Simulation summary

At the MACE-MPA-0 (machine-learned potential) level, 2H-SiC (P63mc) (started as wurtzite) shows a relative energy E_rel vs. the P63mc (form 1) polymorph of 7.25 meV per atom.
According to Stillinger-Weber (force field), wurtzite zinc sulfide (P63mc) (started as wurtzite) has a relative energy E_rel vs. the P63mc (form 1) polymorph of -0.01 meV per atom.